First-principles data

Ti₂MoAu [Ama2] by PET-OMAD-S (machine-learned potential) => bulk modulus 169 GPa
LaAlSb₂S₆ [R3m] by PET-OMAD-S+D3(BJ) (machine-learned potential) => bulk modulus 47 GPa
Nb₃Ag₂ [I4/mmm] by DFT (PBEsol) => bulk modulus 164 GPa
ordered ZrTa₀.₅Nb₀.₅Ge [P4̄m2] by DFT (PBEsol) => bulk modulus 161 GPa
SrPt3P [P4mm] by DFT (PBEsol) => bulk modulus 150 GPa
Ti₅Cr [P4/mmm] by DFT (PBEsol) => bulk modulus 125 GPa
ordered YIn₁.₅Al₁.₅ [Pmmm] by MACE-MPA-0 (machine-learned potential) => bulk modulus 59 GPa
ordered ZnGe₀.₅Si₀.₅As₂ [I4̄] by DFT (PBEsol) => bulk modulus 72 GPa
LiSrAs [P6̄m2] by PET-OMat-S (machine-learned potential) => bulk modulus 36 GPa
InAl₃N₃Sb [Pm] by HSE06 hybrid DFT => bulk modulus 76 GPa
NbPdGa [I4mm] by DFT (PBEsol) => bulk modulus 187 GPa
BaCaAu2 [P4/mmm] by PET-OMat-S (machine-learned potential) => bulk modulus 39 GPa
RuCu2Al [F-43m] by HSE06 hybrid DFT => bulk modulus 176 GPa
KMg₄P₃ [R3̄m] by DFT (PBEsol) => bulk modulus 42 GPa
BeCdHgS₃ [P3m1] by DFT (PBEsol) => bulk modulus 65 GPa
GaAl₂As₃ [C222] by GFN1-xTB (tight binding) => bulk modulus 63 GPa
Sr₅Sb₂OTe [P4/mmm] by DFT (PBEsol) => bulk modulus 41 GPa
InCdSb [P6₃mc] by DFT (PBEsol) => bulk modulus 47 GPa
La₂HfN [Immm] by HSE06 hybrid DFT => bulk modulus 59 GPa
Ni₂AuIn [P4/mmm] by DFT (PBEsol) => bulk modulus 171 GPa
Na₂GeBr₄ [Cmmm] by MACE-MPA-0 (machine-learned potential) => bulk modulus 15 GPa
La2AgP2O [C2/m] by MACE-MPA-0 (machine-learned potential) => bulk modulus 76 GPa
Sr3NF3 [P21/m] by PET-MAD-S 1.6 (machine-learned potential) => bulk modulus 58 GPa
Lu₃GaSiGe₃O₁₄ [C2/m] by SevenNet-0 (machine-learned potential) => bulk modulus 212 GPa